First-principles data

rhombohedral KNa2SbCl6 in R3, neutral chlorine monovacancy (V_{Cl}) (4-fold site), 30-atom simulation cell by HSE06 (remark: doubtful) -> theoretical widest gap near the Fermi level 1.859 eV
monoclinic Sn3Si5C3Ge5 in Pm, bismuth-on-germanium substitution (Bi_{Ge}) (site 1 of 5), 1 out of 10 by r2SCAN -> lattice constant a 6.618 Å, lattice constant b 3.809 Å, lattice constant c 12.67 Å, mean distance from the doped site to its 4 nearest neighbours 2.582 Å, change in volume per atom 2.527 %
tetragonal CrTi2ZrN4 in I4/mmm by PBEsol -> density of states within about 0.4 eV of the Fermi level 0.467 states/eV per atom, spin polarisation near the Fermi level 13.36 %, largest spin moment on one atom 2.032 μB
orthorhombic CaY2Se4 in Imma, bismuth-on-selenium substitution (Bi_{Se}) (4-fold site), 1 out of 32 by DD-r2SCANH -> theoretical widest gap near the Fermi level 1.457 eV, theoretical gap between filled and empty levels 1.457 eV, net spin moment of the cell 1 μB, largest spin moment on one atom 0.342 μB
rhombohedral Mg2Cd3S3Se2 in R3m, (11-20) surface plane, 6.2 Å thick film by r2SCAN -> ionization energy 6.02 eV
Cs4BeAsP in R3m by PBEsol -> static dielectric constant 9.5
tetragonal Cd4ZnSe5 in I-4 by HSE06 -> formation energy -0.77 eV/atom
tetragonal Ca2Zn7Ga in P-4m2, gold-on-zinc substitution (Au_{Zn}) (site 2 of 5), 14.3% Au substitution by r2SCAN+SOC -> density of states within about 0.4 eV of the Fermi level 0.391 states/eV per atom
tetragonal LaZrAs in P4/nmm, (001) surface plane, 8.2 Å thick film by PBEsol -> work function 2.63 eV
Ti2Ni3Cu3 in R32, (10-10) surface, 5.9 Å film by SOGGA (remark: doubtful: it includes the strain energy of another functional's geometry) -> surface energy 2.40 J/m2
tetragonal Sc5Pd4Au in P4/mmm by r2SCAN -> density of states within about 0.2 eV of the Fermi level 0.628 states/eV per atom
orthorhombic SrScAgSSe2 in Cmcm, (110) surface plane, 3.8 Å thick film by PBEsol -> ionization energy 4.81 eV